the gas-phase dissociative electron attachment e⁻ + Hf(iPr)Cl3 → Hf(iPr)Cl2⁻ + Cl was studied in CCSD(T)//ωB97X-D3(BJ) (remark: not checked against measurements), where its thermochemical threshold energy at 0 K equals 4.28 eV.

Within ωB97M-V//ωB97X-D3(BJ), the gas-phase ion-pair formation e⁻ + Y(NMe2)2(OH) → Y(NMe2)2⁺ + OH⁻ + e⁻ (remark: not checked against measurements) is found to have a thermochemical threshold energy at 0 K of 8.85 eV.

the gas-phase ion-pair formation e⁻ + P(NEtMe)2(OH) → P(NEtMe)(OH)⁻ + NEtMe⁺ (rearranged) + e⁻ was studied in ωB97M-V//ωB97X-D3(BJ) (remark: not checked against measurements), where its thermochemical threshold energy at 0 K equals 7.70 eV.

the gas-phase dissociative electron attachment e⁻ + AsMe2(SiMe3) → AsMe(SiMe3) + CH3⁻ was studied in ωB97M-V//ωB97X-D3(BJ) (remark: not checked against measurements), where its thermochemical threshold energy at 0 K equals 2.62 eV.

Within CCSD(T)//ωB97X-D3(BJ), the gas-phase ion-pair formation e⁻ + Ti(NH2)3(NMe2) → Ti(NH2)3⁻ + NMe2⁺ (rearranged) + e⁻ (remark: not checked against measurements; a ground state's spin is unsure) is found to have a thermochemical threshold energy at 0 K of 9.27 eV.

Within CCSD(T)//ωB97X-D3(BJ), the gas-phase dissociative ionization e⁻ + MnCp(OH) → Mn(OH) + Cp⁺ + 2 e⁻ (remark: not checked against measurements) is found to have a thermochemical threshold energy at 0 K of 11.78 eV.

Within PBE0-D3(BJ)//ωB97X-D3(BJ), the gas-phase dissociative electron attachment e⁻ + SbH(iPr)2 → Sb(iPr)2⁻ + H (remark: not checked against measurements) is found to have a thermochemical threshold energy at 0 K of 1.73 eV.

Within PBE0-D3(BJ)//ωB97X-D3(BJ), Cr(C6H6)(CO)⁻ formation from gaseous Cr(C6H6)(CO)2 by electron-induced dipolar dissociation with loss of CO⁺ (remark: not checked against measurements; a ground state's spin is unsure) is found to have a thermochemical threshold energy at 0 K of 15.34 eV.

the gas-phase dissociative ionization e⁻ + MgCp(iPr) → Mg(iPr) + Cp⁺ + 2 e⁻ was studied in PBE0-D3(BJ)//ωB97X-D3(BJ) (remark: not checked against measurements), where its thermochemical threshold energy at 0 K equals 11.66 eV.

Within CCSD(T)//ωB97X-D3(BJ), the gas-phase ion-pair formation e⁻ + LaH(iPr)2 → LaH(iPr)⁺ + iPr⁻ + e⁻ (remark: not checked against measurements) is found to have a thermochemical threshold energy at 0 K of 7.73 eV.

the gas-phase dissociative ionization e⁻ + ZnEt(iPr) → ZnEt⁺ + iPr + 2 e⁻ was studied in CCSD(T)//ωB97X-D3(BJ) (remark: not checked against measurements), where its thermochemical threshold energy at 0 K equals 9.72 eV.

the gas-phase dissociative ionization e⁻ + GeCl3(SMe) → GeCl3 + SMe⁺ (rearranged) + 2 e⁻ was studied in B2GP-PLYP-D3(BJ)//ωB97X-D3(BJ) (remark: not checked against measurements), where its thermochemical threshold energy at 0 K equals 10.98 eV.

Within PBE0-D3(BJ)//ωB97X-D3(BJ), the gas-phase dissociative electron attachment e⁻ + Sc(OEt)3 → Sc(OEt)2⁻ + OEt (remark: not checked against measurements; a structure keeps a stray imaginary mode) is found to have a thermochemical threshold energy at 0 K of 4.07 eV.

the gas-phase dissociative ionization e⁻ + Sc(OH)(OiPr)2 → Sc(OH)(OiPr)⁺ + OiPr + 2 e⁻ was studied in PBE0-D3(BJ)//ωB97X-D3(BJ) (remark: not checked against measurements), where its thermochemical threshold energy at 0 K equals 10.50 eV.

Within r²SCAN-D4//ωB97X-D3(BJ), the gas-phase dissociative electron attachment e⁻ + Co(vtms)(CO)(NO) → Co(vtms)(CO) + NO⁻ (vtms: vinyltrimethylsilane) (remark: not checked against measurements) is found to have a thermochemical threshold energy at 0 K of 2.18 eV.

the gas-phase dissociative ionization e⁻ + Co(acac)(C4H6) → Co(acac)⁺ + 1,3-C4H6 + 2 e⁻ (acac: acetylacetonato, ligand: butadiene) was studied in ωB97M-V//ωB97X-D3(BJ) (remark: not checked against measurements; spin-contaminated), where its thermochemical threshold energy at 0 K equals 8.50 eV.

Within CCSD(T)//ωB97X-D3(BJ), the gas-phase dissociative ionization e⁻ + YEt2(OH) → YEt2 + OH⁺ + 2 e⁻ (remark: not checked against measurements) is found to have a thermochemical threshold energy at 0 K of 18.54 eV.

Within ωB97M-V//ωB97X-D3(BJ), the gas-phase dissociative electron attachment e⁻ + LaCl3(NMe3) → LaCl2(NMe3)⁻ + Cl (remark: not checked against measurements; a ground state's spin is unsure) is found to have a thermochemical threshold energy at 0 K of 5.16 eV.

Within ωB97M-V//ωB97X-D3(BJ), the gas-phase dissociative ionization e⁻ + HfH(NMe2) → HfH + NMe2⁺ (rearranged) + 2 e⁻ (remark: not checked against measurements; the spin-orbit correction may lower a closed shell slightly too much) is found to have a thermochemical threshold energy at 0 K of 9.77 eV.

Within B2GP-PLYP-D3(BJ)//ωB97X-D3(BJ), the gas-phase dissociative ionization e⁻ + CrO2Et2 → Cr(O)Et2 + O⁺ + 2 e⁻ (remark: not checked against measurements; the double hybrid and the other functionals disagree; spin-contaminated) is found to have a thermochemical threshold energy at 0 K of 20.26 eV.

Within r²SCAN-D4//ωB97X-D3(BJ), the gas-phase dissociative electron attachment e⁻ + Co(CO)2(NO)(PMe3) → Co(CO)2(PMe3) + NO⁻ (remark: not checked against measurements) is found to have a thermochemical threshold energy at 0 K of 2.64 eV.

Within B2GP-PLYP-D3(BJ)//ωB97X-D3(BJ), the gas-phase DI process e⁻ + Cr(CO)5(NH3) → 2e⁻ + Cr(CO)4(NH3)⁺ + CO (remark: not checked against measurements; the double hybrid and the other functionals disagree; a ground state's spin is unsure; spin-contaminated) is found to have a thermochemical threshold energy at 0 K of 10.01 eV.

the gas-phase dissociative ionization e⁻ + Hf(iPr)(NMe2)3 → Hf(NMe2)3⁺ + iPr + 2 e⁻ was studied in r²SCAN-D4//ωB97X-D3(BJ) (remark: not checked against measurements), where its thermochemical threshold energy at 0 K equals 8.00 eV.

the gas-phase dissociative ionization e⁻ + PtHMe(cod) → PtHMe + cod⁺ + 2 e⁻ (cod: 1,5-cyclooctadiene) was studied in B2GP-PLYP-D3(BJ)//ωB97X-D3(BJ) (remark: not checked against measurements), where its thermochemical threshold energy at 0 K equals 11.30 eV.

the gas-phase ion-pair formation e⁻ + Pd(MeCp)(allyl) → Pd(allyl)⁺ + MeCp⁻ + e⁻ was studied in B2GP-PLYP-D3(BJ)//ωB97X-D3(BJ) (remark: not checked against measurements), where its thermochemical threshold energy at 0 K equals 8.00 eV.

the gas-phase ion-pair formation e⁻ + Ti(NHMe)(NMe2)3 → Ti(NHMe)(NMe2)2⁺ + NMe2⁻ + e⁻ was studied in ωB97M-V//ωB97X-D3(BJ) (remark: not checked against measurements), where its thermochemical threshold energy at 0 K equals 8.58 eV.

the gas-phase dissociative ionization e⁻ + TeMe(NHtBu) → TeMe + NHtBu⁺ (rearranged) + 2 e⁻ was studied in CCSD(T)//ωB97X-D3(BJ) (remark: not checked against measurements), where its thermochemical threshold energy at 0 K equals 7.10 eV.

Within B2GP-PLYP-D3(BJ)//ωB97X-D3(BJ), the gas-phase ion-pair formation e⁻ + Se(NMe2)(OH) → Se(OH)⁻ + NMe2⁺ (rearranged) + e⁻ (remark: not checked against measurements) is found to have a thermochemical threshold energy at 0 K of 6.28 eV.

Within r²SCAN-D4//ωB97X-D3(BJ), e⁻ + Nb(tBu)Cl4 → NbCl4 + tBu⁺ + 2 e⁻ (gas-phase DI) (remark: not checked against measurements) is found to have a thermochemical threshold energy at 0 K of 7.89 eV.

the gas-phase dissociative ionization e⁻ + Ga(OH)(Me-amd)2 → Ga(OH)(Me-amd)⁺ + Me-amd + 2 e⁻ (Me-amd: N,N'-dimethylacetamidinato) was studied in r²SCAN-D4//ωB97X-D3(BJ) (remark: not checked against measurements), where its thermochemical threshold energy at 0 K equals 9.32 eV.

Within B2GP-PLYP-D3(BJ)//ωB97X-D3(BJ), the gas-phase dissociative electron attachment e⁻ + La(NEtMe)2(OH) → La(NEtMe)(OH)⁻ + NEtMe (remark: not checked against measurements) is found to have a thermochemical threshold energy at 0 K of 2.84 eV.

the gas-phase ion-pair formation e⁻ + Hdmae → NMe2⁺ (rearranged) + CH2CH2OH⁻ + e⁻ (parent molecule: 2-dimethylaminoethanol) was studied in r²SCAN-D4//ωB97X-D3(BJ) (remark: not checked against measurements), where its thermochemical threshold energy at 0 K equals 8.53 eV.